Calculated properties

8-formula-unit perovskite BaTiO3 cell containing 2 Nb in place of Ti and 1 vacant Ba site, minimum-energy arrangement among those tried, cell and ions relaxed to zero stress, Cm, pseudocubic directions a ≤ b ≤ c, single-domain state, fixed cell, 0 K | PBEsol (remark: the same calculation in r2SCAN+rVV10 missed its lab check; the cell is polar, so this may be a frozen ferroelectric's response) | isotropic average of the static dielectric tensor 88.5 | total (electronic + ionic) dielectric constant along a 78.3 | b-axis static k value 78.3 | static k value in the c direction 109
tetragonal (P42/nmc) Hf0.5Zr0.5O2 doped with 3.12 at.% Ti (cation basis), relaxed lattice parameters and positions (zero stress), one Zr16Hf15TiO64 SQS, no configurational averaging | HSE06 (remark: the same calculation in r2SCAN+rVV10 missed its lab check; functionals disagree widely) | mean static dielectric constant at fixed strain 61.1 | smallest principal value of εr^S (static) 18.4 | ε2^S (static, ε1^S ≤ ε2^S ≤ ε3^S, principal values) 79.3 | highest principal static relative permittivity at constant strain 85.6
tetragonal (P42/nmc) ZrO2 with In on 6.25% of the cation sites and compensating vacancies on 1.56% of the O sites, clamped to the polar phase's (111) plane at -2% biaxial strain, in its own lowest orientation, one quasi-random Zr30In2O63 cell | PBEsol (remark: the same calculation in r2SCAN+rVV10 missed its lab check; linear only in small fields) | mean static dielectric constant at fixed strain 42.7 | static ε^S33 in the film frame, fourfold axis at ~55° to the film normal 54.0 | smallest principal value of εr^S (static) 20.4 | ε2^S (static, ε1^S ≤ ε2^S ≤ ε3^S, principal values) 40.4 | highest principal static relative permittivity at constant strain 67.2
P42/nmc-phase ZrO2 whose cation sites are 6.25% Ni and whose O sites are 3.12% vacant, the vacancies compensating the dopant, relaxed lattice parameters and positions (zero stress), one Zr30Ni2O62 SQS, no configurational averaging | PBEsol (remark: the same calculation in r2SCAN+rVV10 missed its lab check) | mean static dielectric constant at fixed strain 41.0 | smallest principal value of εr^S (static) 21.5 | ε2^S (static, ε1^S ≤ ε2^S ≤ ε3^S, principal values) 48.5 | highest principal static relative permittivity at constant strain 53.1
polar orthorhombic (Pca21) HfO2 with Gd on 12.5% of the cation sites and compensating vacancies on 3.12% of the O sites, (001) film, -2% biaxial strain, one Hf28Gd4O62 SQS | r2SCAN (remark: not checked against measurements) | mean static dielectric constant at fixed strain 21.3 | film k value (static, out-of-plane, fixed strain) 23.9 | ε∞ (mean) 4.61 | static k value along the long a-axis at fixed strain 18.9 | static dielectric tensor component ε22 at constant strain 21.2 | ε33^S (static, polar axis c) 23.9
anatase TiO2 with 1 N for O and 1 interstitial H in 16 formula units, lowest arrangement found, stress-free, space group Pm, the ideal anatase cell's axes a ≤ b, single domain at 0 K and fixed strain | LDA (remark: the same calculation in r2SCAN+rVV10 missed its lab check) | isotropic average of the static dielectric tensor 43.3 | total (electronic + ionic) dielectric constant along a 50.0 | b-axis static k value 52.6 | static k value in the c direction 27.4
monoclinic (P21/c) Hf0.5Zr0.5O2 with Ba on 3.12% of the cation sites and compensating vacancies on 1.56% of the O sites, clamped to the polar phase's (001) plane at -2% biaxial strain, in its own lowest orientation, one quasi-random Zr16Hf15BaO63 cell | r2SCAN (remark: not checked against measurements) | mean static dielectric constant at fixed strain 18.3 | out-of-plane static permittivity at fixed strain, long axis along the film normal and twofold axis in plane 16.1 | ε∞ (mean) 4.73 | smallest principal value of εr^S (static) 15.5 | ε2^S (static, ε1^S ≤ ε2^S ≤ ε3^S, principal values) 19.6 | highest principal static relative permittivity at constant strain 19.9
Ba/Nb co-substituted Pca2₁ ZrO2 (Ba on 3.12% of cation sites, Nb on 6.25% of cation sites), relaxed lattice parameters and positions (zero stress), one Zr29Nb2BaO64 SQS, no configurational averaging | PBEsol | mean static dielectric constant at fixed strain 28.7 | static k value along the long a-axis at fixed strain 24.6 | static dielectric tensor component ε22 at constant strain 32.1 | ε33^S (static, polar axis c) 29.3
perovskite-type BaTiO3 in which zirconium replaces 6 of the titanium atoms in 8 formula units, one quasi-random cell, stress-free, space group Cmc21, pseudocubic axes a ≤ b ≤ c, single domain at 0 K and fixed strain | PBEsol (remark: the same calculation in r2SCAN+rVV10 missed its lab check; the cell is polar, so this may be a frozen ferroelectric's response) | isotropic average of the static dielectric tensor 105 | total (electronic + ionic) dielectric constant along a 134 | b-axis static k value 134 | static k value in the c direction 48.0
perovskite-type SrZrO3, (111) film at 0% biaxial strain, space group Pnma, pseudocubic axes a ≤ b ≤ c, single domain at 0 K and fixed strain | r²SCAN+rVV10 with PBEsol's Born charges and ε∞ (remark: not checked against measurements) | isotropic average of the static dielectric tensor 34.5 | static dielectric constant perpendicular to the film 35.6 | total (electronic + ionic) dielectric constant along a 35.8 | b-axis static k value 33.8 | static k value in the c direction 33.8
polar orthorhombic (Pca21) Hf0.5Zr0.5O2 with La on 6.25% of the cation sites and Ta on 6.25% of the cation sites, (001) film at 0% biaxial strain, one quasi-random Hf14Zr14La2Ta2O64 cell | r²SCAN+rVV10 (remark: not checked against measurements) | mean static dielectric constant at fixed strain 24.9 | film k value (static, out-of-plane, fixed strain) 26.0 | ε∞ (mean) 4.93 | static k value along the long a-axis at fixed strain 21.5 | static dielectric tensor component ε22 at constant strain 27.3 | ε33^S (static, polar axis c) 26.0
polar orthorhombic (Pca21) Hf0.75Zr0.25O2 with Sr on 6.25% of the cation sites and compensating vacancies on 3.12% of the O sites, relaxed lattice parameters and positions (zero stress), one Hf23Zr7Sr2O62 SQS, no configurational averaging | r²SCAN+rVV10 | mean static dielectric constant at fixed strain 22.0 | static k value along the long a-axis at fixed strain 20.0 | static dielectric tensor component ε22 at constant strain 22.3 | ε33^S (static, polar axis c) 23.6
rutile TiO2 with 2 N for O and 1 O vacancy in 16 formula units, lowest arrangement found, stress-free, space group Cm, the ideal rutile cell's axes a ≤ b, single domain at 0 K and fixed strain | r²SCAN+rVV10 with PBEsol's Born charges and ε∞ (remark: this method missed its lab check; the cell is polar, so this may be a frozen ferroelectric's response; undoped rutile TiO2 comes out much too soft) | isotropic average of the static dielectric tensor 226 | total (electronic + ionic) dielectric constant along a 129 | b-axis static k value 129 | static k value in the c direction 421
rutile TiO2 with 1 Ti replaced by Zn and 1 oxygen vacancy in a supercell of 12 formula units, lowest arrangement found, stress-free, space group Pm, the ideal rutile cell's axes a ≤ b, single domain at 0 K and fixed strain | LDA (remark: the same calculation in r2SCAN+rVV10 missed its lab check; a very soft mode makes the permittivity uncertain along one axis; the cell is polar, so this may be a frozen ferroelectric's response; undoped rutile TiO2 comes out much too soft) | isotropic average of the static dielectric tensor 161 | total (electronic + ionic) dielectric constant along a 103 | b-axis static k value 103 | static k value in the c direction 278
P42/nmc-phase ZrO2 whose cation sites are 6.25% Li and whose O sites are 4.69% vacant, the vacancies compensating the dopant, relaxed lattice parameters and positions (zero stress), one Zr30Li2O61 SQS, no configurational averaging | PBEsol (remark: the same calculation in r2SCAN+rVV10 missed its lab check; the tetragonal cell is distorted, and is tetragonal only on average; linear only in small fields) | mean static dielectric constant at fixed strain 32.0 | smallest principal value of εr^S (static) 26.5 | ε2^S (static, ε1^S ≤ ε2^S ≤ ε3^S, principal values) 28.9 | highest principal static relative permittivity at constant strain 40.6
P42/nmc-phase Hf0.75Zr0.25O2 whose cation sites are 3.12% Sr and whose O sites are 1.56% vacant, the vacancies compensating the dopant, relaxed lattice parameters and positions (zero stress), one Hf23Zr8SrO63 SQS, no configurational averaging | r²SCAN+rVV10 (remark: this method missed its lab check; the tetragonal cell is distorted, and is tetragonal only on average; linear only in small fields) | mean static dielectric constant at fixed strain 31.3 | smallest principal value of εr^S (static) 26.5 | ε2^S (static, ε1^S ≤ ε2^S ≤ ε3^S, principal values) 28.7 | highest principal static relative permittivity at constant strain 38.7
monoclinic ZrO2, space group P21/c, with Gd on 6.25% and Ta on 6.25% of cation sites, relaxed lattice parameters and positions (zero stress), one Zr28Gd2Ta2O64 SQS, no configurational averaging | r2SCAN | mean static dielectric constant at fixed strain 20.7 | smallest principal value of εr^S (static) 16.8 | ε2^S (static, ε1^S ≤ ε2^S ≤ ε3^S, principal values) 21.9 | highest principal static relative permittivity at constant strain 23.6
monoclinic (P21/c) ZrO2 with Ce on 12.5% of the cation sites, clamped to the polar phase's (001) plane at 0% biaxial strain, in its own lowest orientation, one quasi-random Zr28Ce4O64 cell | r²SCAN+rVV10 (remark: not checked against measurements) | mean static dielectric constant at fixed strain 21.5 | out-of-plane static permittivity at fixed strain, long axis along the film normal and twofold axis in plane 18.4 | ε∞ (mean) 5.14 | smallest principal value of εr^S (static) 18.1 | ε2^S (static, ε1^S ≤ ε2^S ≤ ε3^S, principal values) 22.7 | highest principal static relative permittivity at constant strain 23.7
8-formula-unit perovskite CaTiO3 cell containing 2 Al in place of Ti and 1 vacant O site, most stable configuration found, fully relaxed, P1 symmetry, pseudocubic a ≤ b ≤ c, clamped single-domain values at 0 K | PBEsol (remark: the same calculation in r2SCAN+rVV10 missed its lab check; a very soft mode makes the permittivity uncertain along one axis; the cell is polar, so this may be a frozen ferroelectric's response; r2SCAN+rVV10 overestimates undoped CaTiO3's permittivity) | isotropic average of the static dielectric tensor 123 | total (electronic + ionic) dielectric constant along a 66.1 | b-axis static k value 81.0 | static k value in the c direction 222
Ba-doped monoclinic HfO2 (P21/c) with Ba on 3.12% of cation sites and charge-compensating vacancies on 1.56% of O sites, +2% biaxial strain relative to the polar phase's (111) plane, lowest-energy orientation for this phase, one Hf31BaO63 SQS cell | LDA (remark: not checked against measurements) | mean static dielectric constant at fixed strain 18.6 | static relative permittivity perpendicular to the film plane, strain held fixed, long axis inclined about 55° and twofold axis about 55° to the normal, the normal within the obtuse monoclinic angle 19.6 | ε∞ (mean) 5.12 | smallest principal value of εr^S (static) 15.6 | ε2^S (static, ε1^S ≤ ε2^S ≤ ε3^S, principal values) 19.8 | highest principal static relative permittivity at constant strain 20.3
polar orthorhombic (Pca21) HfO2 with Nd on 6.25% of the cation sites and compensating vacancies on 1.56% of the O sites, relaxed lattice parameters and positions (zero stress), one Hf30Nd2O63 SQS, no configurational averaging | PBEsol | mean static dielectric constant at fixed strain 22.9 | static k value along the long a-axis at fixed strain 20.4 | static dielectric tensor component ε22 at constant strain 24.7 | ε33^S (static, polar axis c) 23.7
Ruddlesden-Popper-type Sr2TiO4 with tin substituting for 2 of the titanium atoms in 4 formula units, lowest arrangement found, stress-free, space group P21/c, the ideal Ruddlesden-Popper cell's axes a ≤ b, single domain at 0 K and fixed strain | LDA (remark: the same calculation in r2SCAN+rVV10 missed its lab check) | isotropic average of the static dielectric tensor 22.5 | total (electronic + ionic) dielectric constant along a 25.8 | b-axis static k value 25.8 | static k value in the c direction 15.9
TiO2:La,P (rutile, 1 La_Ti + 1 P_Ti in 8 f.u.), lowest-energy configuration found, relaxed to zero stress, space group P1, ideal rutile axes with a ≤ b, single domain at 0 K and constant strain | r²SCAN+rVV10 with PBEsol's Born charges and ε∞ (remark: this method missed its lab check; the rutile cell is partly reconstructed; undoped rutile TiO2 comes out much too soft) | isotropic average of the static dielectric tensor 24.5 | total (electronic + ionic) dielectric constant along a 21.5 | b-axis static k value 23.9 | static k value in the c direction 28.2
rutile TiO2 with 2 Ti replaced by Al and 1 oxygen vacancy in a supercell of 24 formula units, single-domain Cm phase, lowest-energy configuration sampled, clamped at its stress-free lattice, 0 K, parent rutile axes ordered a ≤ b | PBEsol (remark: the same calculation in r2SCAN+rVV10 missed its lab check; a very soft mode makes the permittivity uncertain along one axis; functionals disagree over twofold along one direction; functionals disagree on whether it's polar; the cell is polar, so this may be a frozen ferroelectric's response; undoped rutile TiO2 comes out much too soft) | isotropic average of the static dielectric tensor 550 | total (electronic + ionic) dielectric constant along a 172 | b-axis static k value 172 | static k value in the c direction 1310